| formula | space group | functional | volume [Å³/atom] |
|---|---|---|---|
| AlGa2AuIr2Ti3 | Amm2, No. 38 | DFT (PBEsol) | 15.2 |